DFT results

near-interface Ga vacancy in a pseudomorphic Al0.5Ga0.5N/GaN(0001) heterostructure, 6.2 Å into the GaN from interface 1, the Ga face, (0001), of GaN against Al0.5Ga0.5N, at a site bonded to 4 N; HSE06 (remark: one site in one model; a metastable level; the defect moves or rebonds away from this site; this method missed its lab check; includes rebonding); optical (vertical) defect level for charge +3 → +2, referenced to the valence band edge of GaN 2.17 eV; lattice relaxation energy following the vertical +3 → +2 transition 1.26 eV; optical (vertical) defect level for charge +2 → +3, referenced to the valence band edge of GaN -0.23 eV; lattice relaxation energy following the vertical +2 → +3 transition 1.14 eV; ΔQ = (Σ mi ΔR_i²)^½ between charge states +3 and +2 13.6 amu^½ Å
near-interface O interstitial at Al2SiO5 on GaN(0001), 3.1 Å into the amorphous Al2SiO5 from interface 2, the N face, (000-1), of GaN against Al2SiO5, bonded to 1 Al + 1 O at charge +1, bonded to 1 Al + 1 Si at charge -2; HSE06 (remark: one site in one model; a metastable level; includes a wider rearrangement of the stack; the defect moves or rebonds away from this site; this method missed its lab check; includes rebonding); optical (vertical) defect level for charge -1 → -2, referenced to the valence band edge of GaN 3.96 eV; lattice relaxation energy following the vertical -1 → -2 transition 2.27 eV; ΔQ = (Σ mi ΔR_i²)^½ between charge states -1 and -2 10.0 amu^½ Å
interstitial O near the SiO2/GaN interfaces on both polar faces, 0.1 Å into the GaN from interface 1, the Ga face, (0001), of GaN against SiO2, bonded to 2 Si at charge 0, bonded to 2 Ga at charge -2; HSE06 (remark: one site in one model; this method missed its lab check); optical (vertical) defect level for charge -1 → -2, referenced to the valence band edge of GaN 3.45 eV; lattice relaxation energy following the vertical -1 → -2 transition 1.27 eV; optical (vertical) defect level for charge -2 → -1, referenced to the valence band edge of GaN 1.13 eV; lattice relaxation energy following the vertical -2 → -1 transition 1.04 eV; ΔQ = (Σ mi ΔR_i²)^½ between charge states -1 and -2 3.5 amu^½ Å